Calculated properties

Compound & System & Functional & Remark & Result \\
\hline
OH-terminated amorphous Al$_{2}$O$_{3}$ (7.2 OH nm⁻²) & reaction O-[C5H10F3Si]* + MoO2Cl2 → O-MoOCl2(O[C5H10F3Si])* at a full inhibitor layer of (dimethylamino)dimethyl(3,3,3-trifluoropropyl)silane (bound by SiMe2(C2H4CF3)(NMe2) + H* → SiC5H10F3* + C2H7N; 1.8 per nm²), 1.11 nm² cell & r²SCAN+rVV10 & not checked against measurements; one patch of a glass that a learned potential made; the slab has a lower form & transition-state energy referenced to the reactants at infinite separation 0.49 eV; activation energy from the adsorbed state 0.94 eV; ΔE$_{r}$ for forming the adsorbed products from the non-interacting reactants -0.78 eV \\
bare cubic TaN(100), distorted & reaction HfCl4 → HfCl3* + Cl* at a full inhibitor layer of acetic acid (bound by AcOH → C2H3O2* + ½ H2; 5.2 per nm²), 1.54 nm² cell & optB88-vdW//r²SCAN+rVV10 & not checked against measurements; the ideal slab's distortion is peculiar to this cell & transition-state energy referenced to the reactants at infinite separation 1.32 eV; ΔE$_{r}$ for forming the adsorbed products from the non-interacting reactants 1.22 eV \\
bare TiN(100) & reaction NiCp2 → Ni(C5H5)* + C5H5* (NiCp2 = bis(cyclopentadienyl)nickel) at a full inhibitor layer of aniline (bound by aniline → C6H6N* + ½ H2; 4.5 per nm²), less one molecule per cell,, 1.78 nm² cell & r²SCAN+rVV10 & not checked against measurements; from a constrained structure, not a true saddle & transition-state energy referenced to the reactants at infinite separation 3.01 eV; activation energy from the adsorbed state 3.70 eV; shift of the transition-state energy by the inhibitor, inhibited less uninhibited surface, each at its best site 4.40 eV \\
OH-terminated amorphous HfO$_{2}$ (6.7 OH nm⁻²) & reaction [C4H10O3Si]H* + Hf(NMe2)4 → [C4H10O3Si]Hf(NMe2)3* + HNMe2 (Hf(NMe2)4 = tetrakis(dimethylamido)hafnium) at a full inhibitor layer of butyltrihydroxysilane (bound by Si(nBu)(OH)3 + OH* → SiC4H11O3* + H2O; 4.2 per nm²), less one molecule per cell,, 1.19 nm² cell & rev-vdW-DF2//r²SCAN+rVV10 & not checked against measurements; one patch of a glass that a learned potential made; the reference layer relaxed to a lower form & transition-state energy referenced to the reactants at infinite separation -0.65 eV; activation energy from the adsorbed state 0.23 eV; ΔE$_{r}$ for forming the adsorbed products from the non-interacting reactants -1.64 eV; energy of the separated products relative to the separated reactants -1.13 eV \\